amorphous InGaZnO4 cooled from the melt at 3 K/ps, O atom (neighbours Ga at 1.85 Å (which has 4 O), Ga at 1.90 Å (3 O), In at 2.16 Å (5 O); 2.93 Å from the defect) at an O vacancy (charge 0; the missing O was bonded to 1 In, 1 Ga and 1 Zn; nearest metals Ga at 1.6 Å, Zn at 1.6 Å, In at 1.9 Å, Ga at 3.5 Å and Ga at 3.6 Å), 1 eV broadening, energy scale calibrated to ZnO's measured peak; r²SCAN with half a core hole (remark: not checked against measurements; a learned potential made the glass); oxygen K-edge photoabsorption cross section at peak 1 of 3: 1.12 Mb; O K-edge XAS intensity at the top of peak 2 of 3 (as a cross section): 0.99 Mb; σ_abs at the 3rd of 3 O K-edge peaks: 0.68 Mb